Calculated properties

Within PBEsol ΔSCF on r2SCAN+rVV10 geometries, a C atom (bonded to 3 H and Al; C-Al 2.03 Å) of intact adsorbed AlMe3 on clean surface of InGaZnO4 in the amorphous phase (0.86 nm⁻² coverage) (remark: not checked against measurements; one small patch, and a learned potential made the glass; at best metastable, as a reacted form is lower) is found to have a C 1s binding energy shift relative to C bonded to 3 H and Al in gas-phase trimethylaluminum of 0.06 eV.
Within HSE06 ΔSCF on r2SCAN+rVV10 geometries, a C atom (in C3H7O; bonded to H, O and 2 C) of reacted iPrOH (split into C3H7O (on Si) and H (on O)) on dried amorphous SiO2, with strained, exposed Si and 1.4 free OH per nm² (coverage 0.69 per nm²) (remark: not checked against measurements; one small patch, and a learned potential made the glass; the surface is metastable, as it has a lower form; other products may be lower) is found to have a core-level C 1s binding-energy shift (relative to C bonded to H, O and 2 C in gaseous iPrOH) of 0.33 eV.